AgCu<sub>2</sub>PSe<sub>4</sub>(110) [I-42m] (Se-terminated, with 2 Cu beneath, from the bulk band edges) was studied in HSE06, where its valence band maximum below the vacuum level equals 6.10 eV.
MgGa<sub>2</sub>F<sub>6</sub>(11-1) [C2/c] (terminated by F (out of MgF), with Mg (out of MgF) and 3 F beneath, from the bulk band edges) was studied in r2SCAN, where its valence band maximum below the vacuum level equals 8.21 eV.
Within HSE06, orthorhombic bismuth metasilicate(110) [Cmc2<sub>1</sub>] (Bi-terminated, with O beneath, from the bulk band edges) is found to have a valence band maximum below the vacuum level of 5.53 eV.
Within r2SCAN+rVV10, CsSmMnSe<sub>3</sub>(011) [Cmcm] (Mn-terminated, with Se beneath, from the bulk band edges) (remark: 4f levels left out) is found to have a valence band maximum below the vacuum level of 5.09 eV.